First-principles data

We ran r2SCAN+rVV10 on rev-vdW-DF2 geometries on an ordered monolayer of the alcohol C18H38O (R-OH → RO* + H*, R = octadecyl, H* on a surface anion) on bare MgO(100) (3.25 molecules per nm², 2 per cell) (remark: this kind of calculation missed its lab check; such changes were mostly too negative; protons moved, so the layer isn't quite the equation's product) and found that its change in work function on coating (the step in the vacuum level, with no band bending) is 0.06 eV.
When an ordered monolayer of C6H6O (R-OH → RO* + H*, R = phenyl, H* on a surface anion) on uncoated wurtzite-phase ZnO (10-10) (coverage 3.98 molecules nm⁻², 2 per surface cell) is calculated with optB88-vdW on rev-vdW-DF2 geometries (remark: this kind of calculation missed its lab check; such changes were mostly too negative), the change in work function on coating (the step in the vacuum level, with no band bending) is -0.12 eV.
We ran rev-vdW-DF2 on an ordered monolayer of the phosphonic acid C2H7O3P (R-PO(OH)2 → RPO3H* + ½ H2, R = ethyl) on adsorbate-free RuAl(110) (coverage 3.19 molecules nm⁻², 2 per surface cell) (remark: this kind of calculation missed its lab check; r2SCAN+rVV10's magnetism here may be an artefact; such changes were mostly too negative) and found that its change in work function on coating is -1.50 eV.
When an ordered monolayer of the phosphonic acid C4H11O3P (R-PO(OH)2 → RPO3H* + ½ H2, R = butyl) on bare ZrN(100) (3.82 molecules per nm², 2 per cell) is calculated with BEEF-vdW on rev-vdW-DF2 geometries (remark: this kind of calculation missed its lab check; such changes were mostly too negative), the change in work function on coating is 0.26 eV.